{"compound": "AgAu2TlTiS4", "space_group": "P-42m", "method": "DFT (PBEsol)", "cell volume per atom [Å^3/atom]": 24.1}
{"compound": "NiSn2", "space_group": "Pnnm", "method": "AM05", "cell volume per atom [Å^3/atom]": 20.4}
{"compound": "Ba2CuO2F", "space_group": "R-3m", "method": "DFT (PBEsol)", "remark": "doubtful", "average electron effective mass [m_e]": 1.25}
{"compound": "NaScS2", "space_group": "P-3m1", "method": "hybrid DFT (HSE06)", "theoretical energy gap [eV]": 2.72}